DFT results

Within PBEsol, MgGeNP (P3m1) (+2% uniaxial strain along [11-20], other dimensions held) is found to have a mean distance to the nearest neighbour of 2.024 Å, a shortest distance from P to its first shell of neighbours of 2.340 Å and a longest distance from P to its first shell of neighbours of 2.352 Å. CoRhAl6 (P-6m2) was studied in PET-OMat-S (machine-learned potential), where its formation energy equals -0.52 eV/atom. rhombohedral Al4C3 (+3.6% biaxial strain parallel to (11-20), zero out-of-plane strain) was studied in PBE, where its lowest optical phonon at the zone centre (negative if imaginary) equals 167.8 cm⁻¹. PdTaNbSe6 (Cm) was studied in rVV10, where its formation energy equals -0.64 eV/atom.